DFT results

r²SCAN predicts that an O atom (neighbours Ga at 1.92 Å (which has 5 O), Ga at 1.95 Å (3 O), Zn at 2.04 Å (4 O), Ga at 2.14 Å (6 O); 2.47 Å from the defect) at an O vacancy holding two H (charge 0; as two H on metals; the missing O was bonded to 1 In, 1 Ga and 1 Zn; nearest metals Ga at 1.7 Å, Zn at 2.1 Å, In at 2.3 Å, Ga at 3.3 Å and Ga at 3.7 Å) in amorphous indium gallium zinc oxide with an atomic ratio of In:Ga:Zn = 1:4:1 (remark: not checked against measurements; a learned potential made the glass; with the core hole its sign may differ) has an initial-state O 1s binding-energy shift (relative to its element's mean in the defect-free film) of 0.66 eV and an initial-state O 1s binding-energy shift (relative to the same atom without the defect) of 0.41 eV.
r²SCAN gives an O atom (bonded to 1 In and 2 Ga; 3.30 Å from the defect) at an O vacancy (charge 0; the missing O was bonded to 1 In and 2 Ga; nearest metals Ga at 1.6 Å, Ga at 1.6 Å, In at 2.9 Å, Ga at 3.1 Å and Zn at 3.1 Å) in amorphous In-Ga-Zn oxide (In:Ga:Zn = 1:2:1) (remark: not checked against measurements; a learned potential made the glass; with the core hole its sign may differ) an initial-state O 1s binding-energy shift (relative to its element's mean in the defect-free film) of -0.20 eV and an initial-state O 1s binding-energy shift (relative to the same atom without the defect) of -0.12 eV.
r²SCAN predicts that an O atom (bonded to 1 In and 2 Ga; 3.59 Å from the defect) at interstitial H (charge +1; as a hydroxyl; nearest metals Ga at 2.4 Å, Ga at 2.5 Å, Ga at 2.6 Å, Ga at 3.0 Å and Ga at 3.4 Å) in amorphous In-Ga oxide (In:Ga = 1:5) (remark: not checked against measurements; a learned potential made the glass; without the cell's charged background, about 0.2 eV higher per unit of positive charge; with the core hole its sign may differ) has an initial-state O 1s binding-energy shift (relative to its element's mean in the defect-free film) of 0.11 eV and an initial-state O 1s binding-energy shift (relative to the same atom without the defect) of -0.01 eV.
r²SCAN predicts that an O atom (bonded to 1 In and 2 Ga; 2.75 Å from the defect) at an O vacancy holding one H (charge +1; as H on metal; the missing O was bonded to 2 In and 1 Ga; nearest metals Ga at 1.7 Å, In at 2.2 Å, In at 2.3 Å, In at 3.6 Å and In at 3.7 Å) in amorphous indium-gallium oxide (1:1 In:Ga) (remark: not checked against measurements; a learned potential made the glass; without the cell's charged background, about 0.2 eV higher per unit of positive charge; with the core hole its sign may differ) has an initial-state O 1s binding-energy shift (relative to its element's mean in the defect-free film) of -0.18 eV and an initial-state O 1s binding-energy shift (relative to the same atom without the defect) of -0.21 eV.
r²SCAN gives an O atom (bonded to 2 Ga and 1 Zn; to 1 In, 2 Ga and 1 Zn without the defect; 2.56 Å from the defect) at an O vacancy with one H 2.8 Å away (charge -1; as H on metal; the missing O was bonded to 1 In, 1 Ga and 2 Zn; the metals nearest to the vacant site are Ga at 1.5 Å, In at 1.8 Å, Zn at 2.7 Å, Zn at 2.9 Å and Zn at 3.0 Å) in amorphous indium gallium zinc oxide with an atomic ratio of In:Ga:Zn = 3:1:2 (remark: not checked against measurements; a learned potential made the glass; it may ionize in a larger cell; metals trap two of the electrons, and in HSE06 such forms are almost never as stable as charge +1; without the cell's charged background, about 0.2 eV higher per unit of positive charge; with the core hole its sign may differ) an initial-state O 1s binding-energy shift (relative to its element's mean in the defect-free film) of -0.26 eV and an initial-state O 1s binding-energy shift (relative to the same atom without the defect) of -0.09 eV.
r²SCAN gives an O atom (bonded to 2 Ga and 1 Zn; 3.36 Å from the defect) (the higher in shift of 2 such) at an O vacancy with two H 3.4 and 5.8 Å away (charge +2; as one H on metal and a hydroxyl; the missing O was bonded to 2 Ga and 1 Zn; the metals nearest to the vacant site are Ga at 1.7 Å, Ga at 2.0 Å, Zn at 2.2 Å, Ga at 3.3 Å and Zn at 3.4 Å) in amorphous gallium-zinc oxide (2:1 Ga:Zn) (remark: not checked against measurements; a learned potential made the glass; includes a lasting rearrangement of the glass; without the cell's charged background, about 0.2 eV higher per unit of positive charge; with the core hole its sign may differ) an initial-state O 1s binding-energy shift (relative to its element's mean in the defect-free film) of 0.25 eV and an initial-state O 1s binding-energy shift (relative to the same atom without the defect) of 0.26 eV.
r²SCAN predicts that an O atom (bonded to 2 Ga and 1 Zn; 2.76 Å from the defect) at interstitial H (charge -1; as a hydroxyl; nearest metals Ga at 2.4 Å, Ga at 2.5 Å, Ga at 2.6 Å, Ga at 2.6 Å and Ga at 2.9 Å) in amorphous gallium-zinc oxide (5:1 Ga:Zn) (remark: not checked against measurements; a learned potential made the glass; metals trap two of the electrons; includes a lasting rearrangement of the glass; without the cell's charged background, about 0.2 eV higher per unit of positive charge; with the core hole its sign may differ) has an initial-state O 1s binding-energy shift (relative to its element's mean in the defect-free film) of -0.02 eV and an initial-state O 1s binding-energy shift (relative to the same atom without the defect) of -0.08 eV.
r²SCAN predicts that an O atom (bonded to 1 In and 3 Zn; 2.68 Å from the defect) at an O vacancy with one H 3.6 Å away (charge -1; as H on metal; the missing O was bonded to 2 In and 2 Zn; the metals nearest to the vacant site are In at 1.8 Å, In at 2.1 Å, Zn at 2.3 Å, Zn at 2.4 Å and In at 3.5 Å) in amorphous indium gallium zinc oxide with an atomic ratio of In:Ga:Zn = 1:1:4 (remark: not checked against measurements; a learned potential made the glass; it may ionize in a larger cell; metals trap two of the electrons, and in HSE06 such forms are almost never as stable as charge +1; without the cell's charged background, about 0.2 eV higher per unit of positive charge; with the core hole its sign may differ) has an initial-state O 1s binding-energy shift (relative to its element's mean in the defect-free film) of -0.26 eV and an initial-state O 1s binding-energy shift (relative to the same atom without the defect) of 0.06 eV.
r²SCAN gives an O atom (bonded to 2 In and 2 Ga; 3.11 Å from the defect) at an O vacancy (charge +2; the missing O was bonded to 2 In, 1 Ga and 1 Zn; nearest metals In at 2.1 Å, Ga at 2.4 Å, In at 2.7 Å, Zn at 2.7 Å and In at 3.5 Å) in amorphous indium gallium zinc oxide with an atomic ratio of In:Ga:Zn = 2:1:1 (remark: not checked against measurements; a learned potential made the glass; without the cell's charged background, about 0.2 eV higher per unit of positive charge; with the core hole its sign may differ) an initial-state O 1s binding-energy shift (relative to its element's mean in the defect-free film) of 0.40 eV and an initial-state O 1s binding-energy shift (relative to the same atom without the defect) of 0.08 eV.
r²SCAN predicts that an O atom (bonded to 3 In and 1 Zn; 2.43 Å from the defect) at an O vacancy with one H 4.2 Å away (charge +1; as H on metal; the missing O was bonded to 3 In and 1 Zn; the metals nearest to the vacant site are In at 2.0 Å, In at 2.3 Å, In at 2.5 Å, Zn at 2.6 Å and Zn at 2.6 Å) in amorphous indium-zinc oxide (1:1 In:Zn) (remark: not checked against measurements; a learned potential made the glass; without the cell's charged background, about 0.2 eV higher per unit of positive charge; with the core hole its sign may differ) has an initial-state O 1s binding-energy shift (relative to its element's mean in the defect-free film) of 0.27 eV and an initial-state O 1s binding-energy shift (relative to the same atom without the defect) of 0.17 eV.
r²SCAN predicts that an O atom (bonded to 4 Zn; 3.03 Å from the defect) at an O vacancy (charge 0; the missing O was bonded to 2 In and 2 Zn; nearest metals Zn at 1.4 Å, In at 1.8 Å, Zn at 1.9 Å, In at 2.5 Å and In at 3.5 Å) in amorphous indium gallium zinc oxide with an atomic ratio of In:Ga:Zn = 2:1:3 (remark: not checked against measurements; a learned potential made the glass; with the core hole its sign may differ) has an initial-state O 1s binding-energy shift (relative to its element's mean in the defect-free film) of 0.10 eV and an initial-state O 1s binding-energy shift (relative to the same atom without the defect) of 0.06 eV.
r²SCAN predicts that an O atom (bonded to 2 In and 1 Ga; to 3 In and 1 Ga without the defect; 1.56 Å from the defect) at interstitial H (charge -1; as a hydroxyl; nearest metals In at 2.5 Å, In at 2.5 Å, In at 2.5 Å, Ga at 2.9 Å and Ga at 3.1 Å) in amorphous indium-gallium oxide (1:2 In:Ga) (remark: not checked against measurements; a learned potential made the glass; metals trap two of the electrons, and in HSE06 such forms are almost never as stable as charge +1; includes a lasting rearrangement of the glass; without the cell's charged background, about 0.2 eV higher per unit of positive charge; with the core hole its sign may differ) has an initial-state O 1s binding-energy shift (relative to its element's mean in the defect-free film) of 0.47 eV and an initial-state O 1s binding-energy shift (relative to the same atom without the defect) of 0.42 eV.